When one Ar atom in densified amorphous SiO2 (at one cell's bottleneck, in a ring of 8 Si and 8 O atoms, centred 1.9 Å from the nearest atom of the undisturbed glass, closest contact Ar to O 2.49 Å, at the transition state) is calculated with r2SCAN+rVV10 (remark: the glass is a bond-switching model), the highest harmonic vibrational wavenumber of the guest in the rigid glass is 280 cm-1 and the 2nd highest harmonic frequency from the guest-only partial Hessian is 170 cm-1.